Within LDA, ScZn4 [I4/mmm] is found to have an electronic DOS g(EF) of 0.257 states/eV per atom.
Within r2SCAN+SOC, TaP [P-6m2, #187] is found to have an electronic DOS g(EF) of 0.147 states/eV per atom.
Within PBEsol, RuCoNi [I4mm, #107] (keeping the FeCoNi lattice) is found to have an electronic DOS g(EF) of 1.264 states/eV per atom, an average vF of 3.376 10⁵ m/s, a spin polarization ratio near the Fermi energy of -4.64 % and a largest atomic spin magnetic moment of 1.043 μ_B.
Ti3Co3Ge2Si [P-62m, #189] was studied in PBE, where its electronic DOS g(EF) equals 0.943 states/eV per atom and its largest atomic spin magnetic moment equals 0.000 μ_B.
Co2AsBr [P3m1, #156] (under an applied pressure of 4 GPa) was studied in LDA, where its electronic DOS g(EF) equals 0.606 states/eV per atom, its average vF equals 2.346 10⁵ m/s, its spin polarization ratio near the Fermi energy equals -22.03 % and its largest atomic spin magnetic moment equals 1.448 μ_B.
Within LAK, IrPtSi2 [Pmn2_1, #31] is found to have an electronic DOS g(EF) of 0.120 states/eV per atom.
Mn3Co3AsP2 [P-62m, #189] was studied in PBE, where its electronic DOS g(EF) equals 0.489 states/eV per atom, its spin polarization ratio near the Fermi energy equals -47.29 % and its largest atomic spin magnetic moment equals 2.843 μ_B.
Sn2PtTe3S2Se [P3m1, #156] was studied in LDA, where its electronic DOS g(EF) equals 0.358 states/eV per atom.
Cr3S4-type Co3Se4 was studied in r²SCAN, where its electronic DOS g(EF) equals 0.473 states/eV per atom, its spin polarization ratio near the Fermi energy equals -8.19 % and its largest atomic spin magnetic moment equals 1.231 μ_B.
Within PBE, MnWSb2 [P-3m1, #164] (keeping the VWSb2 lattice) is found to have an electronic DOS g(EF) of 0.798 states/eV per atom and a largest atomic spin magnetic moment of 3.092 μ_B.
Te [Pm-3m, #221] (-3.6% biaxial strain parallel to (001), zero out-of-plane strain) was studied in PBE (remark: doubtful), where its electronic DOS g(EF) equals 0.533 states/eV per atom and its strain energy equals 41.73 meV atom⁻¹.
Within PBE, Ti4GaAl3 [Pmmm, #47] (+1% (010) biaxial strain) is found to have an electronic DOS g(EF) of 0.862 states/eV per atom and an average in-plane normal stress (+ tensile, − compressive) of 2.184 GPa.
Within PBE, SnSi2 [I4/mmm, #139] is found to have an electronic DOS g(EF) of 0.473 states/eV per atom and a ΔE relative to C2/m of 277.7 meV atom⁻¹.
Within PBE, BaSrTa2O6 [Amm2, #38] (ε_[100] = +0.8%, uniaxial) (remark: doubtful) is found to have an electronic DOS g(EF) of 0.255 states/eV per atom.
Within optB86b-vdW, rock-salt ZrN [Fm-3m] is found to have an electronic DOS g(EF) of 0.336 states/eV per atom and an average vF of 10.20 10⁵ m/s.
ZrC [P6_3/mmc, #194] (under an applied pressure of 5 GPa) was studied in r2SCAN+rVV10+SOC, where its electronic DOS g(EF) equals 0.145 states/eV per atom.